{"compound": "fluorinated anatase TiO2(001), with 4.7 terminal F per nm²", "system": "etch step HF(g) → F (on 1 Ti) + H (on 1 O), with the surface's Ti-F formed (HF splitting its H-F bond, starting over Ti and O), 1.28 nm² cell", "method": "transition-state theory on RPBE//r2SCAN+rVV10", "remark": "not checked against measurements", "log10 of the rate of passing over the activation barrier in s⁻¹ per available site, gas reactant at 1 Torr, 250 °C": -0.4, "log10 of the rate of passing over the activation barrier in s⁻¹ per available site, gas reactant at 1 Torr, 600 °C": 1.0}
{"compound": "TiN-on-TiN(100) thermal ALD (N/Ti-terminated starting surface, Ti(C₆H₆)₂ pulse then (CH₃)₂NNH₂ pulse)", "system": "doses: 10 Pa for 2 s then 100 Pa for 10 s, with 5 s purges", "method": "a mean-field microkinetic model on rev-vdW-DF2 (worse than guessing on published processes)", "remark": "this model missed its lab check; the model lacks some of a nitride's states, so a lack of growth may be false; growth from the precursor alone may be false; the model has no sink for the precursor's carbon, so any that stays limits growth; no sign that the precursor is stable; the precursor may go on decomposing, so the real window may end far lower", "high-temperature end of the ALD window for a scan from 50 to 400 °C [°C]": 400}
{"compound": "Zn adatom on free-standing O-doped 1H-WSe₂ monolayer (one upper-face Se replaced by O)", "system": "at the transition state for crossing the sheet", "method": "r2SCAN+rVV10", "height above the mid-plane of the sheet [Å]": -0.46, "Zn Bader charge [e]": 0.42, "m_Hirshfeld(Zn) [μB]": 0.00, "total magnetisation [μB]": 0.0, "d_min(Zn–Se) [Å]": 2.31, "d_min(Zn–W) [Å]": 2.49}
{"compound": "pristine RuAl(110)", "system": "ordered monolayer of the sulfonic acid C10H5F17O3S (R-SO3H → RSO3* + ½ H2, R = 1H,1H,2H,2H-perfluorodecyl), 3.19 × 10¹⁴ molecules/cm², 2 per cell", "method": "rev-vdW-DF2", "remark": "this kind of calculation missed its lab check; r2SCAN+rVV10's magnetism here may be an artefact; such changes were mostly too negative", "coating-induced work function change [eV]": 0.48}
{"compound": "ZrO₂(1̄11) (monoclinic), bare then modified, O ⟶ 2 F at 0.8 nm⁻²", "system": "recoil ejection of F from the surface, T = 0 K, cell area A = 1.33 nm², outward recoil ⊥ surface, F bound to 2 substrate Zr atoms, height −0.18 Å relative to the topmost atom", "method": "r2SCAN+rVV10 on r2SCAN geometries", "remark": "not checked against measurements", "energy to remove a neutral F atom to infinity without relaxation [eV]": 7.28}
{"compound": "WC", "space_group": "P-6m2", "system": "WC-type structure, in uniaxial strain normal to (0001), lateral lattice held", "method": "DFT (r2SCAN)", "stiffness of the softest long-wavelength acoustic mode at a tensile strain of 12% [GPa]": 157.3}
{"compound": "gas-phase protolysis YCp3 + CH3OH → Y(CH3O)Cp2 + CpH", "method": "transition-state theory with Eckart tunneling on ωB97M-V//ωB97X-D3(BJ)", "remark": "this method missed its lab check on rates", "log10 of the high-pressure-limit rate constant (cm³ molecule⁻¹ s⁻¹) at 100 °C": -14.9, "log10 of the high-pressure-limit rate constant (cm³ molecule⁻¹ s⁻¹) at 200 °C": -14.7, "log10 of the high-pressure-limit rate constant (cm³ molecule⁻¹ s⁻¹) at 300 °C": -14.5, "log10 of the high-pressure-limit rate constant (cm³ molecule⁻¹ s⁻¹) at 400 °C": -14.4}
{"compound": "TaC (tantalum carbide)", "space_group": "Fm3̄m, no. 225", "system": "freestanding NW (wire axis ∥ [100], D = 1.01 nm), modeled as a periodic Ta₁₆C₁₆ cell of 32 atoms", "method": "RPBE on rescaled r2SCAN geometries", "remark": "this method missed its lab check on elements' work functions", "electron work function [eV]": 3.55}
{"compound": "ordered Hf₀.₅Zr₀.₅O₂", "space_group": "Pc, no. 7", "system": "fluorine replacing oxygen next to strontium replacing hafnium (F_O–Sr_Hf), polar orthorhombic phase, Hf and Zr in alternate (001) planes, charge 0, spin 1/2, on the O site with 2 Hf and 1 Zr at a mean 2.11 Å, about C1 symmetry, nucleus: F with 1 Zr at 2.15 Å, 1 Hf at 2.17 Å, 1 Sr at 2.25 Å and 1 O at 2.35 Å, part of the defect, 5.23 Å from the atom with the most spin", "method": "r2SCAN on HSE06 geometries", "remark": "this charge is never the stable one; the defect's images may have set the spin's place; in a test radical the isotropic part was over 25% off the all-electron value", "¹⁹F isotropic hfc constant [MHz]": -0.31, "¹⁹F axial hyperfine parameter (A∥ − a_iso)/2 [MHz]": 2.29}
{"compound": "monoclinic HfO₂", "space_group": "P2₁/c, no. 14", "system": "calcium replacing hafnium next to tungsten replacing hafnium (Ca_Hf–W_Hf), q = -2, S = 1, approximate C1 symmetry", "method": "r2SCAN on HSE06 geometries", "summed spin population Σρ(Ca) [electrons]": 0.00, "summed spin population Σρ(Hf) [electrons]": 0.10, "summed spin population Σρ(O) [electrons]": 0.46, "summed spin population Σρ(W) [electrons]": 1.45}
{"compound": "Au", "space_group": "Fm3̄m, no. 225", "system": "isolated 5 nm thick (111) slab, 21-layer slab at 300 K, current in the [101̄] direction", "method": "PBEsol + non-self-consistent spin-orbit coupling on rescaled r2SCAN geometries", "remark": "not checked against measurements", "width-normalized ballistic conductance [G₀/nm]": 57.8, "ballistic electrical conductance divided by cross-section area [×10¹⁵ S/m²]": 0.904, "ballistic conductance per area normalized to the bulk value": 0.986, "electrical conductivity normalized to the bulk value for the same constant relaxation time": 0.938}
{"compound": "the reaction Co(tmeda)Cl2* → Co(tmeda)Cl* + Cl* on Si-terminated CoSi2(111) precovered with 6.1 I per nm²", "system": "1.49 nm² cell, tmeda: tetramethylethylenediamine", "method": "harmonic transition-state theory on RPBE//rev-vdW-DF2", "remark": "the layer rearranges into a higher form than its reference, and a lower one may exist; the search may have missed a lower arrangement of the layer; any barrier to entering the layer is left out; no saddle, and the path may rise further; may be too fast, as any rise to the separated fragments isn't counted", "log10 of the reactive sticking coefficient at 300 °C, neglecting site blocking by the layer": -35.1}
{"compound": "(0001)-oriented β-Si₃N₄ covered by OH and NH species at respective areal densities of 6.0 and 6.0 per nm²", "system": "etch step (*N)2Si(OH)2 + H2O(g) → (*N)Si(OH)3 + *NH (H2O breaking the Si-N back bond, with a neighbouring group of the surface as the proton's relay; once the site has reacted with 1 H2O; the site also has a dative bond to *NH2), periodic slab with a lateral area of 1.50 nm²", "method": "r2SCAN+rVV10", "remark": "includes the relief of any strain from the step before; other bonds change too; the surface is metastable, as it has a lower form", "change in surface-normal dipole per cell with products adsorbed vs. the pre-reaction surface (outward positive) [e Å]": 0.42}
{"compound": "amorphous In-Ga mixed oxide with a molar In-to-Ga ratio of 1:1", "system": "In atom (bonded to 5 O; to 6 O without the defect; 3.99 Å from the defect) at an O vacancy holding one H (charge -1; as H on metal; the missing O was bonded to 1 In and 2 Ga; nearest metals Ga at 1.7 Å, In at 2.0 Å, Ga at 3.0 Å, Ga at 3.5 Å and Ga at 3.5 Å)", "method": "LAK on r2SCAN geometries", "remark": "such values missed their lab check, which had only other elements; a learned potential made the glass; it may ionize in a larger cell; metals trap two of the electrons, and in HSE06 such forms are almost never as stable as charge +1; includes a lasting rearrangement of the glass", "indium-115 quadrupolar coupling C_Q [MHz]": 286}
{"compound": "reaction HN(CH3)2* → N(CH3)2* + H* on Al-terminated γ-TiAl(110) precovered with 8.8 C per nm²", "system": "simulation cell of 1.37 nm² in the surface plane", "method": "harmonic transition-state theory on rev-vdW-DF2", "remark": "this method missed its lab check on clean surfaces' barriers; the layer has a lower arrangement that the search missed; the surface itself rearranges; counts from the reactant's rearranged layer; may include a further rebuilding of the surface; the layer is metastable; any barrier to entering the layer is left out", "log10 of the reactive sticking coefficient at 300 °C, neglecting site blocking by the layer": 0.0}
{"compound": "α-AlF₃(011̄2) at the hexacoordinated surface site", "system": "ligand transfer F* + AlCl(CH3)2 → CH3* + AlFCl(CH3), which hands CH3 to a top Al atom (originally bonded to 6 F; already with 1 CH3 in place of as many F), lateral cell area of 1.92 nm²", "method": "RPBE//r2SCAN+rVV10", "remark": "not checked against measurements", "E_ads of the reactant prior to reaction (more negative = stronger binding) [eV]": -0.89, "energy change from the separated reactants to the products as adsorbed, desorption not included [eV]": 0.73, "reaction energy ΔE = E(separated products) − E(separated reactants), lowest-energy surface structure found [eV]": 0.96}
{"compound": "amorphous Ga2O3", "system": "Ga atom (bonded to 6 O at 1.92 to 2.16 Å), defect-free, quenched sample 5", "method": "LAK on r2SCAN geometries", "remark": "such values missed their lab check; a learned potential made the glass", "⁷¹Ga QCC (C_Q) [MHz]": 13.8}
{"compound": "alpha-Al2O3", "space_group": "R-3c", "system": "Hf on Al's site next to Si on Al's site, charge +1, spin 1/2, about C3 symmetry, nucleus: Si with 3 O at 1.68 Å, part of the defect and with the most spin", "method": "DD-PBE0 on HSE06 geometries", "remark": "this charge is never the stable one", "site spin magnetisation (Voronoi-cell integration) [electrons]": 0.429}
{"compound": "TaSi₂ (tantalum silicide)", "space_group": "P6₂22, no. 180", "system": "isolated 0.43 nm thick (101̄1) slab, 11 atomic planes, both surfaces truncated at the Si plane 0.67 Å above the next Si plane, current in the [12̄10] direction at 300 K", "method": "PBEsol on rescaled r2SCAN geometries", "remark": "not checked against measurements; functionals differ widely on its moments", "width-normalized ballistic conductance [G₀/nm]": 2.52, "ballistic electrical conductance divided by cross-section area [×10¹⁵ S/m²]": 0.457, "ballistic conductance per area normalized to the bulk value": 1.22, "electrical conductivity normalized to the bulk value for the same constant relaxation time": 0.654, "majority-spin fraction of the ballistic conductance [%]": 48}
{"compound": "clean (101̄0) face of GaN in which one silicon atom occupies the nearest like surface site sharing no bond with the reaction site", "system": "reaction NH3(g) → NH2* + H* (dissociative adsorption; NH2 goes to the Ga atom and H to the N atom) at two bonded surface atoms (bare Ga and bare N), 1.32 nm² slab cell", "method": "r2SCAN+rVV10", "remark": "not checked against measurements", "reaction energy from separated reactants to product [eV]": -2.11}
{"compound": "bare Ru(0001)", "system": "band of the bend of CH bonded to two C, Pt and Ru (mixed with the C-C stretch of CH bonded to two C, Pt and Ru; the 5th highest in wavenumber of 8 such; 2 modes per cell) at the reacting site after the step Pt(MeCp)Me3 → C9H15Pt* + H* (Pt(MeCp)Me3 dissociates at a C-H bond of the ring's methyl), 1.0 nm² cell", "method": "rev-vdW-DF2", "remark": "such values missed their lab check in r2SCAN+rVV10; the product may have lower forms", "intensity-weighted mean harmonic frequency [cm⁻¹]": 994}
{"compound": "amorphous Ga-Zn mixed oxide with a molar Ga-to-Zn ratio of 1:2", "system": "O atom (neighbours Ga at 1.80 Å (which has 4 O), Ga at 1.84 Å (5 O), Zn at 2.01 Å (4 O)), no defects, quench #4, broadening = 1 eV, energy calibrated to expt. ZnO peak", "method": "r2SCAN with a full core hole", "remark": "such values missed their lab check; a learned potential made the glass", "X-ray absorption onset E_onset at the O K edge (0.25 Mb criterion) [eV]": 532.68, "O K-edge absorption centroid position in the 528–548 eV window [eV]": 539.07, "E_peak (O K-edge XAS, peak 1 of 4) [eV]": 535.1, "position of the 2nd of 4 oxygen K-edge absorption peaks [eV]": 538.7, "E_peak (O K-edge absorption, peak 3 of 4) [eV]": 542.1, "location of the 4th of 4 maxima in the O K-edge absorption cross-section [eV]": 544.1}
{"compound": "reaction MoCp2Cl2(g) + CH3OH(g) → Mo(s) + 2 CpH(g) + CO(g) + 2 HCl(g)", "method": "RPBE//rev-vdW-DF2", "remark": "this method missed its lab check, putting depositions too far uphill", "electronic energy change of the reaction, ΔE [eV]": 1.87, "Gibbs free energy of reaction at 200 °C and 1 bar partial pressure of each gas [eV]": -0.73, "Gibbs free energy of reaction at 300 °C and 1 bar partial pressure of each gas [eV]": -1.19, "Gibbs free energy of reaction at 400 °C and 1 bar partial pressure of each gas [eV]": -1.65}
{"compound": "bare wurtzite ZnO(10-10)", "system": "ordered monolayer of the phosphonic acid C11H26NO3P (R-PO(OH)2 → RPO3H* + H*, R = 11-aminoundecyl, H* on a surface anion), 3.98 molecules per nm², 2 per cell", "method": "optB88-vdW on rev-vdW-DF2 geometries", "remark": "this kind of calculation missed its lab check; such changes were mostly too negative; a proton has passed between the heads, so the equation gives their average form", "WF shift vs. uncoated substrate (flat-band vacuum-level step) [eV]": -0.86}
{"compound": "Si-I", "system": "tellurium at a substitutional site next to tellurium at a substitutional site (Te_Si–Te_Si), overall spin moment 0 μB when the defect charge is +2, 1 μB when it is +1", "method": "DD-r2SCAN", "remark": "it has rearranged away from the named sites; such values missed their lab check", "vertical PL energy, conduction band electron captured by the defect at q = +2 [eV]": 0.36, "vertical optical ionization energy, electron to the conduction band, initial charge state +1 [eV]": 0.43, "vertical optical emission energy, defect to valence band, charge +1 before capture [eV]": 0.71, "vertical hole photoionization energy of the defect in charge state +2 [eV]": 0.79}
{"compound": "(101) surface of α-cristobalite SiO₂ with 4.9 Q³ silanols per nm²", "system": "reaction O-H* + SiH3(NEt2) → O-SiH3* + HNEt2 (first ligand exchange), periodic cell with a 1.63 nm² cross section", "method": "transition-state theory on rev-vdW-DF2//r2SCAN+rVV10", "remark": "r2SCAN+rVV10 missed its lab check on barriers", "lg(k/s⁻¹) for passage over the barrier from the adsorbed state at 100 °C": 7.8, "lg(k/s⁻¹) for passage over the barrier from the adsorbed state at 200 °C": 8.6, "lg(k/s⁻¹) for passage over the barrier from the adsorbed state at 300 °C": 9.2, "lg(k/s⁻¹) for passage over the barrier from the adsorbed state at 400 °C": 9.6}
{"compound": "the gas-phase reaction WH2Cp2 → WH2Cp + Cp", "method": "a collision-limit estimate on ωB97M-V//PBE0-D3(BJ) with Lindemann falloff", "remark": "not checked against measurements; unsure, as CCSD(T) disagrees; a ground state's spin is unsure; the products need a change of spin", "log k upper limit (base 10, k in s⁻¹) at 300 °C and 100 Pa N₂": -23.7}
{"compound": "CH₃CH(CH₃)OH* → CH₃C(CH₃)OH* + H* step on the (111) facet of Rh precovered with 1.3 hfac per nm²", "system": "1.57 nm² cell, hfac: hexafluoroacetylacetonate", "method": "harmonic transition-state theory on r2SCAN+rVV10//rev-vdW-DF2", "remark": "the same calculation in rev-vdW-DF2 missed its lab check on clean surfaces' barriers; any barrier to entering the layer is left out; the slab's lower magnetic state isn't used; may be too fast, as any rise to the separated fragments isn't counted", "log10 of the reactive sticking coefficient at 300 °C, neglecting site blocking by the layer": 0.0}
{"compound": "amorphous Ga-Zn mixed oxide with a molar Ga-to-Zn ratio of 1:1", "system": "Zn atom (bonded to 4 O; 2.64 Å from the defect) at an O vacancy with one H 2.2 Å away (charge -1; as H on metal; the missing O was bonded to 2 Ga and 2 Zn; the metals nearest to the vacant site are Ga at 1.4 Å, Ga at 1.6 Å, Zn at 2.1 Å, Zn at 2.6 Å and Zn at 2.7 Å)", "method": "LAK on r2SCAN geometries", "remark": "such values missed their lab check; a learned potential made the glass; metals trap two of the electrons", "zinc-67 quadrupolar coupling C_Q [MHz]": 37.0}
{"compound": "Ge(100)-(2×1), with one OH and one H on each dimer, and every OH on the same side of the row", "system": "Cl atom (in Cl3Zr; bonded to Zr; one of 3 alike) of the adsorbed product of the step O-H* + ZrCl4 → O-ZrCl3* + HCl, coverage 0.78 per nm²", "method": "r2SCAN ΔSCF on r2SCAN+rVV10 geometries", "remark": "not checked against measurements; the product may have lower forms", "ΔBE(Cl 2p3/2) vs. Cl bonded to Zr in ZrCl₄(g) [eV]": -3.12, "Cl 2p3/2 BE shift, initial-state part (reference: Cl bonded to Zr in gas-phase ZrCl₄) [eV]": -1.42, "electronic relaxation part of the chlorine 2p3/2 XPS shift, referenced to Cl attached to Zr in ZrCl₄ vapour [eV]": -1.70}
{"compound": "a single Cr adatom on Pt(111)", "method": "r2SCAN+rVV10", "distance to the closest Pt atom at the transition state for the easiest surface hop [Å]": 2.44, "Δz from the clean surface's topmost atom, at the saddle point of the hop with the lowest activation energy [Å]": 1.92, "net Bader charge at the saddle point of the lowest-energy hopping path [e]": 0.93, "absolute Hirshfeld spin moment of the adatom at the saddle point of the easiest hop [μB]": 4.02}
{"compound": "polar o-Hf₀.₅Zr₀.₅O₂ with 3.12% of the cations replaced by Be and 1.56% of the O sites left vacant as compensation", "system": "uniform switching with polar-spacer interchange, (001) film, ε_biax = -2%, one quasirandom Zr₁₆Hf₁₅BeO₆₃ cell", "method": "DFT (LDA)", "remark": "the same calculation in r2SCAN+rVV10 missed its lab check; real films switch at far lower fields", "forward intrinsic coercive field (maximum-slope estimate from the switching path) [MV/cm]": 10.1, "homogeneous-switching coercive field from the path's steepest slope, backward [MV/cm]": 10.0}